Calculated properties

Crystal & System & Functional & Remark & E_vac − EF [eV] \\
\hline
GaCBr & sheet, two layers, parallel, Br over Ga & r2SCAN+D3(BJ) & - & 5.7 \\
SnSeTe & sheet, two layers, parallel, Te over Se & revPBE+D3(BJ) & doubtful & 5.1 \\
TiSe2 & sheet & LDA & - & 5.6 \\
NbS2 & sheet, two layers, turned 180°, S over Nb & PBE+D3(BJ) & - & 6.1 \\
C & sheet & LDA & doubtful & 4.5 \\
HfSeTe & sheet & GGA-PBE & - & 4.8 \\
VS2 & sheet, two layers, turned 180°, S over V & PBE+D3(BJ) & - & 6.0 \\
ZrSeTe & sheet, two layers, turned 180°, Se over Se & LDA & doubtful & 5.1 \\
GeBi2SeTe3 & sheet, two layers, parallel, Se over Bi & GGA-PBEsol & doubtful & 3.9 \\
SiTe2 & sheet, two layers, turned 180°, Te over Te & GGA-PBEsol & - & 4.8 \\
InPN2 & sheet, two layers, turned 180°, N over a hollow & LDA & doubtful & 4.4 \\
VTe2 & sheet, two layers, parallel, Te over a hollow & LDA & - & 5.3 \\
ZrTe2 & sheet, two layers, turned 180°, Te over Te & GGA-PBE & - & 4.8 \\
TaS2 & sheet, two layers, parallel, S over S & r²SCAN & - & 6.1 \\
PbTl2GeTe2 & sheet, two layers, turned 180°, Te over Tl & PBE+D3(BJ) & doubtful & 5.0 \\
InAlO3 & sheet, two layers, turned 180°, O over O & optB88-vdW & doubtful & 8.2 \\
CrSe2 & sheet, two layers, parallel, Se over a deeper Se & rVV10 & - & 5.7 \\
NbSe2 & sheet, two layers, turned 180°, Se over Nb & PBE+D3(BJ) & - & 5.6 \\
ScGe2SbS5 & sheet, two layers, turned 180°, S over S & LDA & doubtful & 6.5 \\
Cr2Se2Te & sheet, two layers, turned 180°, Te over Se & LDA+U & doubtful & 5.9 \\
SbNbC2 & sheet, two layers, turned 180°, Sb over Nb & PBE+D3(BJ) & doubtful & 4.6 \\
TaSTe & sheet, two layers, turned 180°, S over S & r²SCAN & doubtful & 4.2 \\
HfSTe & sheet, two layers, turned 180°, S over Te & LDA & doubtful & 4.9 \\
NbNBr & sheet, two layers, parallel, Br over N & PBE+D3(BJ) & doubtful & 4.7 \\